crystal, system, functional, remark, total Bader charge of the atoms that came from the gas (at the transition state) [e], total Bader charge of the atoms that came from the gas (with the products adsorbed) [e]
amorphous SiO2 with a surface OH density of 4.1 nm⁻², "etch step (*O)3SiF + H2S(g) → (*O)2SiF(SH) + *OH (H2S breaking the Si-O back bond), at the Si that starts bonded to F at 1.58, O at 1.60, O at 1.61 and O at 1.63 Å, whose 1.63 Å bond breaks, 1.45 nm² cell", r2SCAN+rVV10, "one patch of a glass that a learned potential made; one site of one small amorphous model; the reference surface relaxed to a lower form; the surface is metastable, as it has a lower form; charges from the smooth valence density", 0.03, 0.04